Calculated properties

- Ca4Ga6O12(O2) (space group Cmc2_1), (010) surface plane: DFT (r2SCAN) (remark: perhaps lowered by a distortion) surface energy per unit area 1.23 J/m2
- CoNiAl2 (space group Fm-3m), (110) surface plane: DFT (r2SCAN) surface energy per unit area 2.06 J/m2
- ordered Mg0.75Hg0.25S (space group P-43m), (110) surface plane: DFT (r2SCAN) surface energy per unit area 0.56 J/m2
- RbTl3Cr2V2Cl10F2 (space group P1), (110) surface plane: DFT (r2SCAN) surface energy per unit area 0.11 J/m2
- Ti7WRu6 (space group R-3), (21-34) surface plane: DFT (r2SCAN) surface energy per unit area 2.99 J/m2
- Y2RuIr3 (space group R-3m), (21-31) surface plane: DFT (r2SCAN) surface energy per unit area 2.14 J/m2
- sulvanite-type Cu3VSe4, (100) surface plane: DFT (r2SCAN) surface energy per unit area 0.49 J/m2
- La4IrO7 (space group C2/m), (20-1) surface plane: DFT (r2SCAN) surface energy per unit area 0.73 J/m2
- Ca3CdS4 (space group Pm-3m), (210) surface plane: r2SCAN+rVV10 surface energy per unit area 0.84 J/m2
- Sm6Os5Be7 (space group P6_3/mcm), (0001) surface plane: DFT (r2SCAN) (remark: perhaps lowered by a distortion) surface energy per unit area 1.25 J/m2
- Mo25As19 (space group Cm), (10-1) surface plane: DFT (r2SCAN) surface energy per unit area 1.28 J/m2
- Li14Pt5B10C10 (space group R-3m), (0001) surface plane: r2SCAN+D4 surface energy per unit area 0.27 J/m2
- V3GaSi5 (space group P3121), (10-10) surface: DFT (r2SCAN) surface energy per unit area 2.16 J/m2
- Ca2Fe10O17 (space group P321), (10-13) surface plane: r2SCAN+U (remark: may be polar) surface energy per unit area 1.21 J/m2
- Sc5Hf2Ta3Os10 (space group I4/mmm), (118) surface plane: DFT (PBEsol) surface energy per unit area 3.00 J/m2
- NdBN2 (space group R-3c), (10-11) surface plane: DFT (r2SCAN) surface energy per unit area 1.46 J/m2